* Cu2SnO2 (C2/c): SG4 (remark: doubtful: the gap is so narrow that the bands may be inverted) electron effective mass 0.27 m_e
* scandium niobium oxide ScNbO4 (Cmc2_1, no. 36): r2SCAN+rVV10 electron effective mass 1.55 m_e
* InGa2AsP2 (I-4m2, no. 119): r²SCAN electron effective mass 0.09 m_e
* MgGeF6 (Fm-3m, no. 225): PBEsol electron effective mass 0.59 m_e
* LiTiRhSn (F-43m): LDA electron effective mass 0.87 m_e
* zirconium titanium platinum sulfide ZrTiPtS6 (P3m1, no. 156): r2SCAN+D3(BJ) electron effective mass 0.92 m_e
* Cs2AgAuCd2Se4 (C2/m): PBEsol electron effective mass 0.26 m_e
* ZnGePAs (Cc, no. 9): mTASK electron effective mass 0.23 m_e
* CdMg2Zn2STe4 (Cm): r²SCAN electron effective mass 0.17 m_e
* Cu2TlBSe4 (I-4, no. 82): HSE06 electron effective mass 0.11 m_e
* ordered BaMg0.5Cd0.5ZnSe3 (C2/m, no. 12): WC (remark: doubtful) electron effective mass 0.40 m_e
* sodium indium tin fluoride NaInSnF6 (P312, no. 149): HISS electron effective mass 0.61 m_e
* Sr3SiO5 (P-43m, no. 215): PBEsol electron effective mass 0.40 m_e
* Al2GaPO7 (Cm, no. 8): LDA electron effective mass 0.44 m_e
* ordered Zr0.5Ti0.5Se1.5S1.5 (Pm, no. 6): r2SCAN+D3(BJ) (remark: doubtful) electron effective mass 0.87 m_e
* beryllium cadmium mercury selenide BeCd2Hg2Se5 (I-4m2, no. 119): AK13 electron effective mass 0.17 m_e